P-3m1 La2O3 (0001) on F-43m CdTe (100) was studied in r²SCAN+rVV10 with HSE06 band edges, where its valence band step from CdTe to La2O3 equals -2.18 eV and its conduction band step from CdTe to La2O3 equals 1.81 eV.

P2_1 Te2O5 (100) on Pnma YCuS2 (001) was studied in r²SCAN+rVV10 with HSE06 band edges, where its valence band step from YCuS2 to Te2O5 equals -2.10 eV and its conduction band step from YCuS2 to Te2O5 equals -1.42 eV.